Calculated properties

According to transition-state theory on r2SCAN+rVV10, a single cobalt adatom at an A-type step, with its square microfacet, on Au(111) (remark: this method missed its lab check on barriers; the prefactor is assumed, and may be tenfold off; only a scale, as the barrier is under 3 kT) has a rate per path of descending the step by exchange (100 °C) of 1.4e+11 s⁻¹, a rate per path of descending the step by exchange (250 °C) of 2.9e+11 s⁻¹ and a rate per path of descending the step by exchange (400 °C) of 4.2e+11 s⁻¹.

According to TASK, an N-decorated regular Si-Si bond near the SiO2/Si(001) interface (within non-crystalline SiO2, 0.2 Å from interface no. 2) (remark: one site in one model; the defect moves or rebonds away from this site; the same calculation in HSE06 missed its lab check) has a transition level above valence band of Si (+1/0) of 0.29 eV.

At the r²SCAN level, the recoil ejection of HfCl from the surface of aminated monoclinic HfO2(001), with 3.8 bridging NH2 and 3.8 bridging OH per nm², then modified (NH2 replaced by Cl: 0.9 per nm²) (T = 0 K, supercell area 1.06 nm², outward normal recoil of the whole HfCl species, with its Hf atom 2.54 Å deeper than the topmost atom and 5 Hf–O bonds to the surface) (remark: not checked against measurements) shows a frozen-atom removal energy (to take neutral HfCl far away with every atom frozen) of 20.19 eV.

At the r2SCAN+rVV10 level, the ligand transfer F* + SiCl2(CH3)2 → Cl* + SiFCl(CH3)2, which hands Cl to a top Si atom (originally bonded to 3 N and 1 F) on β-phase Si3N4(0001) with surface densities of 6.0 nm⁻² for fluorine and 6.0 nm⁻² for NH (1.50 nm^2 surface supercell) shows a Cl-Si distance at the transition state (a bond that the reaction forms) of 2.36 Å, a Si-F distance at the transition state (a bond that the reaction forms) of 1.72 Å, a Si-Cl distance at the transition state (a bond that the reaction breaks) of 2.52 Å, a F-Si distance at the transition state (a bond that the reaction breaks) of 2.11 Å and a lower bound on the transition state's imaginary frequency of 118 cm-1.

According to HSE, the N_{C}–V_{Si} complex in 3C-SiC (3C polytype, charge -1, spin 1, about C3v symmetry, nucleus: Si with 4 C at 1.83 to 1.91 Å, 1.83 Å from the atom with the most spin, mean of 6 alike) has a net spin on the atom (in its Voronoi cell) of 0.009 electrons, a net s spin on the atom (in its PAW sphere) of -0.002 electrons, a net p spin on the atom (in its PAW sphere) of -0.005 electrons and a net d spin on the atom (in its PAW sphere) of 0.009 electrons.

At the DD-RSH-CAM level, Na_{Ti} in tetragonal perovskite BaTiO3 (remark: the perfect host is probably unstable at 0 K) shows a transition level above valence band (+1/-3) of 1.25 eV and a transition level below conduction band (+1/-3) of 3.07 eV.

According to r2SCAN+rVV10 on r2SCAN geometries, cleavage along the (211) plane of cubic CoAl in Pm-3m (interlayer spacing 1.15 Å at the cut, mixed Co/Al termination on both faces) (remark: not checked against measurements; alternating moments, which are left out, would lower it) has a rigid work of separation (both faces together, unrelaxed) of 6.57 J/m² and a peak traction (in rigid separation, estimated at r2SCAN's peak opening) of 40.6 GPa.

According to r²SCAN, SiGe (F-43m) with N on 0.926% of the Ge sites (2.2×10²⁰ cm⁻³) (ordered alloy, periodic array of neutral dopants, at the undoped r2SCAN lattice, site symmetry 3m, no spin-orbit coupling) (remark: not checked against measurements) has a magnetic moment per dopant of 1 μB, a magnetic moment on N of 0.05 μB and a magnetic moment on N's neighbors of 0.24 μB.

At the LAK on r2SCAN geometries level, an In atom (bonded to 5 O at 2.09 to 2.29 Å) in amorphous In-Ga-Zn oxide (In:Ga:Zn = 3:1:1) (defect-free, quenched sample 6) (remark: such values missed their lab check, which had only other elements; a learned potential made the glass) shows a quadrupole coupling C_Q of ¹¹⁵In of 273 MHz.

At the RPBE//r2SCAN+rVV10 level, the etch step (*O)2SiF2 + Cl(g) → (*O)SiClF2 + *O• (Cl• breaking the Si-O back bond, from the Si side) on a-SiO2 with 4.1 F/nm² (starting geometry around one Si atom: Si-F bonds of 1.56 and 1.58 Å, Si-O bonds of 1.60 and 1.61 Å, in a cell of 1.45 nm²) (remark: r2SCAN+rVV10 missed its lab check on barriers; a lower path may exist; one patch of a glass that a learned potential made; one site of one small amorphous model; semilocal DFT tends to lower or remove radicals' barriers; the surface is metastable, as it has a lower form; without the halogen atom's spin-orbit coupling) shows a transition-state energy (relative to the separated reactants) of 1.50 eV.

At the DD-PBE0 on HSE06 geometries level, the Li_{Ga}–Ti_{Ga} complex in monoclinic Ga2O3 (charge 0, spin 1/2, on the Ga site with 4 O at a mean 1.84 Å and the Ga site with 6 O at a mean 2.00 Å, about C1 symmetry, nucleus: Ti with 6 O at 1.75 to 2.21 Å, part of the defect, 4.52 Å from the atom with the most spin) (remark: not checked against measurements) shows a quadrupole coupling eQVzz/h of ⁴⁷Ti of -36.1 MHz.

At the RPBE on rescaled rev-vdW-DF2 geometries level, one platinum atom incorporated on the nickel sublattice of NiSi at 0.1 Å below the Ni/Si-terminated (010) face (lattice parameters b < a < c) (remark: the same calculation in rev-vdW-DF2 missed its lab check on pure metals) shows a substitution energy (Pt taken from solid Pt, Ni returned to ferromagnetic solid Ni) of -0.58 eV and a segregation energy (from the like site 5.0 Å deep, negative if this site is favored) of -0.32 eV.

According to rev-vdW-DF2, the reaction MoO(acac)2* → MoO(acac)* + acac* on Mo(111) (acac: acetylacetonate) (remark: this method missed its lab check; the saddle has no imaginary mode on a rigid slab; the barrier may be far too high, as the path may not begin at the reactant's lowest pose; DFT didn't follow the whole path) has an activation barrier from the adsorbed reactant of 0.26 eV.

According to G0W0@ωB97X-D3(BJ)//ωB97X-D3(BJ), gaseous RuCp2 (name: bis(cyclopentadienyl)ruthenium) (remark: not checked against measurements) has a binding energy of occupied level 7 (counted from the highest, with levels of like energy grouped) of 13.7 eV, a binding energy of occupied level 8 (counted from the highest, with levels of like energy grouped) of 14.1 eV, a binding energy of occupied level 9 (counted from the highest, with levels of like energy grouped) of 17.3 eV, a binding energy of occupied level 10 (counted from the highest, with levels of like energy grouped) of 17.6 eV, a binding energy of occupied level 11 (counted from the highest, with levels of like energy grouped) of 17.9 eV and a binding energy of occupied level 12 (counted from the highest, with levels of like energy grouped) of 22.4 eV.

At the DD-r2SCAN level, the Ge_{Si}–Si_{i} complex in Si (total magnetization (μB): 1 for q = +1, 0 for q = 0, metastable minimum for q = +1) (remark: it has rearranged away from the named sites; one charge is never the lowest (negative U); such values missed their lab check) shows a vertical emission energy if radiative (electron capture at charge +1) of 0.49 eV, a vertical photoionization energy (electron release from charge 0) of 1.08 eV, a vertical emission energy if radiative (hole capture at charge 0) of 0.07 eV and a vertical photoionization energy (hole release from charge +1) of 0.66 eV.

At the LAK on r2SCAN geometries level, an In atom (bonded to 6 O at 2.06 to 2.24 Å) in amorphous In-Ga-Zn oxide (In:Ga:Zn = 4:1:1) (defect-free, quenched sample 6) (remark: such values missed their lab check, which had only other elements; a learned potential made the glass) shows a quadrupole coupling C_Q of ¹¹⁵In of -183 MHz.

According to r2SCAN-D4//ωB97X-D3(BJ), the product complex of the gas-phase reaction Ru(cyclo[CHCHCHCHN])(EtCp) + Si(O)(OSiH3)3 → Ru(cyclo[C(CHCH3)CHCHCHCH])(cyclo[CHCHCHCHN]) + Si(OH)(OSiH3)3 (doublet; second reactant: a molecular model of a non-bridging oxygen, which is an Si-O radical; surface modeled: silica) (remark: not checked against measurements) has an enthalpy at 298 K relative to the separated reactants of -199.6 kJ/mol.

At the r2SCAN+rVV10 on rev-vdW-DF2 geometries level, an ordered monolayer of the sulfonic acid C6H6O3S (R-SO3H → RSO3* + ½ H2, R = phenyl) on bare (110) surface of NiAl (remark: not checked against measurements; a small difference, which magnifies errors) shows a reaction energy per added molecule (on going from 3.46 to 4.33 per nm², negative if favourable) of -1.2 eV.

At the HSE06 on r2SCAN geometries level, a Ga atom (bonded to 5 O; 3.01 Å from the defect) at an O vacancy with one H 2.3 Å away (charge -1; as H on metal; the missing O was bonded to 1 In, 2 Ga and 1 Zn; the metals nearest to the vacant site are Ga at 1.6 Å, In at 1.7 Å, Ga at 2.5 Å, Zn at 2.6 Å and In at 3.7 Å) in amorphous In-Ga-Zn oxide (In:Ga:Zn = 1:2:1) (remark: such values missed their lab check; a learned potential made the glass; metals trap two of the electrons, and in HSE06 such forms are almost never as stable as charge +1) shows a quadrupole coupling C_Q of ⁷¹Ga of -13.4 MHz.

According to HSE06 on r2SCAN geometries, a Ga atom (bonded to 4 O; 3.80 Å from the defect) at an O vacancy (charge 0; the missing O was bonded to 3 Ga; nearest metals Ga at 1.5 Å, Ga at 1.7 Å, Ga at 2.5 Å, Ga at 3.3 Å and Ga at 3.5 Å) in amorphous In-Ga-Zn oxide (In:Ga:Zn = 1:4:1) (remark: such values missed their lab check; a learned potential made the glass) has a quadrupole coupling C_Q of ⁷¹Ga of -14.1 MHz.

At the HSE06-D3(BJ)//r2SCAN+rVV10 with a ωB97M-V cluster correction level, the etch step (*Ge)GeF3 + H(g) → *Ge• + GeHF3(g) (H• breaking the last Ge-Ge back bond; once the site has reacted with 2 F2) on 2×1-reconstructed Si0.5Ge0.5(100) surface, one F per dimer atom (1.22 nm^2 surface supercell) (remark: not checked against measurements; one random arrangement of the alloy) shows a reaction energy (from the separated reactants to the separated products) of -1.19 eV.

According to HSE, Ru_{i} in tetragonal ordered AlSb0.5As0.5 in P-4m2 (chemically ordered alloy) (remark: a lower state may be missing; a charge may not be stable; this method missed its lab check) has a highest stable charge of 2 e.

According to RPBE, diffusion of the pair of substitutional Al and a vacancy on Si sites along the (112)[1-10] symmetric tilt grain boundary in C11b WSi2 (remark: not checked against measurements) has a segregation energy from the same defect in bulk WSi2 (negative if bound) of -1.49 eV.

At the r2SCAN+rVV10 level, monoclinic (P21/c) Hf0.5Zr0.5O2 with Sc on 6.25% of the cation sites and P on 6.25% of the cation sites (stress-free, one quasi-random Hf14Zr14Sc2P2O64 cell) shows a mean Bader charge of Sc of 2.12 e, a mean Bader charge of Hf of 2.72 e, a mean Bader charge of Zr of 2.68 e, a mean Bader charge of P of 3.86 e and a mean Bader charge of O of -1.37 e.